First-principles data

crystal; space group; system; functional; energy of formation [eV]
monoclinic BeZn3SeTe3; Cm; neutral selenium vacancy defect (VSe), 32-atom supercell, elemental reference states; DFT-HSE06; 3.8